Computed values

## K3Cu2VCl9 (P-3m1)
r2SCAN+U results
volume magnetization μ0M: 0.10 T
spin polarization at the Fermi level: -100 %